At the r²SCAN level, Ni3FeS4 in P-43m, No. 215 shows a volume of 17.1 Å³/atom. At the r2SCAN+rVV10 level, the cubic TaN(100)/cubic Na2Se(110) interface shows a shortest distance across of 2.54 Å and an interface dipole of 0.475 eV. At the r2SCAN+rVV10 with HSE06 band edges level, an orthorhombic CaSc2O4(100)/chalcopyrite AgGaTe2(103) heterostructure shows a valence offset (film less substrate) of -1.75 eV and a conduction offset (film less substrate) of 2.38 eV. At the r2SCAN+rVV10 level, Fd-3m C(111) on P-3m1 CaZn2P2(0001) shows a shortest distance across of 2.00 Å.